Simulation summary

We ran DFT (r2SCAN) on an YIr2GaSi(100) slab (space group P4/nmm, No. 129) (8.1 Å film) and found that its surface energy is 1.8 J/m².
When a CeRuSi3(100) slab (space group I4mm, No. 107) (4.1 Å film) is calculated with hybrid DFT (HSE06) (remark: doubtful: it includes the strain energy of another functional's geometry), the surface energy is 1.6 J/m².
We ran PET-OMAD-S (machine-learned potential) on the (100) surface of TiAl3N4 (space group I4/mmm) (6.2 Å film) and found that its surface energy is 1.4 J/m².
We ran DFT (r2SCAN) on the (010) surface of α-HGaO2 (space group Pnma) (4.5 Å film) and found that its surface energy is 1.3 J/m².
When an InAlPSb(11-20) slab (space group P3m1, No. 156) (6.4 Å film) is calculated with DFT (PBEsol), the surface energy is 0.6 J/m².
We ran DFT (PBEsol) on a La3Al2Sn2(100) slab (space group Immm, No. 71) (4.4 Å film) and found that its surface energy is 1.1 J/m².
We ran DFT (PBEsol) on the (110) surface of HfZr3Pd2 (space group P4mm) (9.3 Å film) and found that its surface energy is 1.9 J/m².
We ran PET-OMAD-S (machine-learned potential) on an Ag2CuInSe4(100) slab (space group I-42m, No. 121) (3.6 Å film) and found that its surface energy is 0.3 J/m².
We ran hybrid DFT (HSE06) on a Fr2MoOCl5(100) slab (space group I4mm, No. 107) (3.6 Å film) and found that its surface energy is 0.1 J/m².
When a Cs2AuCdO(010) slab (space group P21/m, No. 11) (7.3 Å film) is calculated with r2SCAN+D3(BJ), the surface energy is 0.4 J/m².
When a Ni4Au3(100) slab (space group I4/mmm, No. 139) (5.5 Å film) is calculated with DFT (r2SCAN) (remark: doubtful: it includes the strain energy of another functional's geometry), the surface energy is 1.3 J/m².
We ran DFT (PBEsol) on the (010) surface of SrPt2SnAs (space group P21/m) (6.7 Å film) and found that its surface energy is 0.9 J/m².
When a CrGeO4(110) slab (space group I41md, No. 109) (4.4 Å film) is calculated with DFT (LDA) (remark: doubtful: it includes the strain energy of another functional's geometry), the surface energy is 1.5 J/m².
When an YTaO4(100) slab (space group Pmn21, No. 31) (5.3 Å film) is calculated with DFT (PBEsol), the surface energy is 1.1 J/m².
We ran hybrid DFT (HSE06) on the (10-10) surface of RuCoNi2 (space group R-3m) (5.1 Å film) (remark: doubtful: it includes the strain energy of another functional's geometry) and found that its surface energy is 1.8 J/m².
When an ordered W0.5Mo0.5Si(110) slab (space group P4mm, No. 99) (8.9 Å film) is calculated with DFT (PBEsol), the surface energy is 2.5 J/m².
When a MgPt2In(100) slab (space group I4/mmm, No. 139) (6.2 Å film) is calculated with HISS (remark: doubtful: it includes the strain energy of another functional's geometry), the surface energy is 1.4 J/m².
We ran DFT (PBEsol) on a Ti2TaNi2Al5(100) slab (space group P4/mbm, No. 127) (12.9 Å film) and found that its surface energy is 1.8 J/m².
We ran DFT (PBEsol) on a LaRhAsF(100) slab (space group P4/nmm, No. 129) (12.0 Å film) and found that its surface energy is 1.1 J/m².
When the (110) surface of Mg4Sc3Ag (space group P4/mmm) (4.9 Å film) is calculated with r2SCAN+SOC (remark: doubtful: it includes the strain energy of another functional's geometry), the surface energy is 1.0 J/m².
When the (110) surface of CaSc4Ga5 (space group P4/mmm) (7.1 Å film) is calculated with hybrid DFT (HSE06) (remark: doubtful: it includes the strain energy of another functional's geometry), the surface energy is 1.1 J/m².
We ran hybrid DFT (HSE06) on a BaIr2BAs(100) slab (space group I4mm, No. 107) (7.9 Å film) (remark: doubtful: it includes the strain energy of another functional's geometry) and found that its surface energy is 1.3 J/m².
When a CaCo2BP(100) slab (space group I4mm, No. 107) (7.2 Å film) is calculated with SevenNet-l3i5 (machine-learned potential), the surface energy is 1.5 J/m².
When a NiHfAs2(100) slab (space group P4/nmm, No. 129) (9.5 Å film) is calculated with DFT (r2SCAN), the surface energy is 1.3 J/m².